Within PBEsol, wurtzite zinc sulfide (under uniaxial strain of +2.4% in the [11-20] direction) is found to have an energy relative to the unstrained cell of 2.975 meV/atom and a uniaxial stress, positive in tension of 2.155 GPa.